With DD-RSH-CAM with spin-orbit coupling, we obtain for Cu2ZnIn2S5 in C2221 a computed excess of the least direct gap over the band gap by DD-RSH-CAM of 0.00 eV.
Calculations on BaZnO2 in P3121 with DD-RSH-CAM with spin-orbit coupling yield a computed excess of the least direct gap over the band gap by DD-RSH-CAM of 0.01 eV.
With DD-RSH-CAM with spin-orbit coupling, we obtain for Rb2Ga2B2P4O18H2 in P-1, no. 2 a computed excess of the least direct gap over the band gap by DD-RSH-CAM of 0.00 eV.
Calculations on In3ScO6 in Ia-3, no. 206 with DD-RSH-CAM with spin-orbit coupling yield a computed excess of the least direct gap over the band gap by DD-RSH-CAM of 0.12 eV.
Calculations on Sc2AuAgO4 in P-3m1, no. 164 with DD-RSH-CAM with spin-orbit coupling yield a computed excess of the least direct gap over the band gap by DD-RSH-CAM of 0.69 eV.
Calculations on LuYO4 in Cm, no. 8 with DD-RSH-CAM with spin-orbit coupling yield a computed excess of the least direct gap over the band gap by DD-RSH-CAM of 0.17 eV.
With DD-RSH-CAM with spin-orbit coupling, we obtain for PbSrO2 in C2/c, no. 15 a computed excess of the least direct gap over the band gap by DD-RSH-CAM of 0.00 eV.
With DD-RSH-CAM with spin-orbit coupling, we obtain for Zn2CdMg2S5 in I-4m2, no. 119 a computed excess of the least direct gap over the band gap by DD-RSH-CAM of 0.00 eV.
Calculations on Y2(CN2)3 (yttrium carbodiimide) in C2/m, no. 12 with DD-RSH-CAM with spin-orbit coupling yield a computed excess of the least direct gap over the band gap by DD-RSH-CAM of 0.22 eV.
Calculations on Ba6La2Ga4O15 in Cc with DD-RSH-CAM with spin-orbit coupling yield a computed excess of the least direct gap over the band gap by DD-RSH-CAM of 0.00 eV.
Calculations on BaInAlSe4 in P4/nbm with DD-RSH-CAM with spin-orbit coupling yield a computed excess of the least direct gap over the band gap by DD-RSH-CAM of 0.36 eV.
Calculations on Mg4HgS5 in R3m with DD-RSH-CAM with spin-orbit coupling yield a computed excess of the least direct gap over the band gap by DD-RSH-CAM of 0.00 eV.
Calculations on HgAg4Si2S7 in Cc, no. 9 with DD-RSH-CAM with spin-orbit coupling yield a computed excess of the least direct gap over the band gap by DD-RSH-CAM of 0.33 eV.
Calculations on orthorhombic beryllium silicon nitride with DD-RSH-CAM yield a computed excess of the least direct gap over the band gap by DD-RSH-CAM of 0.17 eV.
With DD-RSH-CAM with spin-orbit coupling, we obtain for Lu2Ba3O6 in I4/mmm, no. 139 a computed excess of the least direct gap over the band gap by DD-RSH-CAM of 0.00 eV.
With DD-RSH-CAM with spin-orbit coupling, we obtain for KAlTe2 in I4/mcm a computed excess of the least direct gap over the band gap by DD-RSH-CAM of 0.25 eV.
With DD-RSH-CAM with spin-orbit coupling, we obtain for Sn2K2S3 in I2_13, no. 199 a computed excess of the least direct gap over the band gap by DD-RSH-CAM of 0.00 eV.
With DD-RSH-CAM with spin-orbit coupling, we obtain for MgCa3Te4 in P4/mmm, no. 123 a computed excess of the least direct gap over the band gap by DD-RSH-CAM of 0.19 eV.
With DD-RSH-CAM with spin-orbit coupling, we obtain for Zn4CdTe4Se in Imm2, no. 44 a computed excess of the least direct gap over the band gap by DD-RSH-CAM of 0.00 eV.
Calculations on orthorhombic perovskite sodium tantalate in Pnma, no. 62 with DD-RSH-CAM with spin-orbit coupling yield a computed excess of the least direct gap over the band gap by DD-RSH-CAM of 0.00 eV.
Calculations on Cd5OS4 in I-4, no. 82 with DD-RSH-CAM with spin-orbit coupling yield a computed excess of the least direct gap over the band gap by DD-RSH-CAM of 0.00 eV.
Calculations on AlGa3N4 in Pm, no. 6 with DD-RSH-CAM with spin-orbit coupling yield a computed excess of the least direct gap over the band gap by DD-RSH-CAM of 0.00 eV.
With DD-RSH-CAM with spin-orbit coupling, we obtain for InF3 (indium fluoride) in Cmcm, no. 63 a computed excess of the least direct gap over the band gap by DD-RSH-CAM of 0.00 eV.
With DD-RSH-CAM with spin-orbit coupling, we obtain for Rb2CaH4 in I4/mmm a computed excess of the least direct gap over the band gap by DD-RSH-CAM of 0.00 eV.